Calculated properties

compound, symmetry, system, method, density of states within about 0.4 eV of the Fermi level [states/eV per atom], spin polarisation near the Fermi level [%], net spin moment of the cell [μB], largest spin moment on one atom [μB]
VPt₃, Pm3̄m, "Hf substitutional on vanadium, 1 in 8", DFT (PBEsol), 0.969, 64.53, 8.653, 1.487